DFT results

| compound | system | theory | remark | result |
|---|---|---|---|---|
| IrO(ads) on Ir(100) | - | RPBE//rev-vdW-DF2 | the same calculation in rev-vdW-DF2 missed its lab check | formation energy referenced to solid Ir and gas-phase H2O and H2 0.21 eV |
| Zr(MeCp)(CH3) adsorbed on Si-terminated ZrSi2(021) (axes c < a < b) | - | rev-vdW-DF2 | this method missed its lab check | formation energy referenced to solid Zr and gas-phase CH4 and H2 3.91 eV |
| COOH/Rh(211) with 1.7 EtCp nm⁻² preadsorbed | 1.78 nm² cell | optB88-vdW//rev-vdW-DF2 | the same calculation in rev-vdW-DF2 missed its lab check on clean surfaces | E_f [H2O(g)/CH4(g)/H2(g) reference] 0.70 eV |
| near-interface O vacancy in Si2N2O/Si(001) | 4.0 Å into the amorphous Si2N2O from interface 1, at a site bonded to 2 Si, Fermi level at the VBM of Si, against O2 molecules | HSE06 hybrid DFT | one site in one model; not checked against measurements | formation energy for a defect charge of +2 6.44 eV; formation energy for a defect charge of +1 6.72 eV; formation energy for a defect charge of 0 5.52 eV |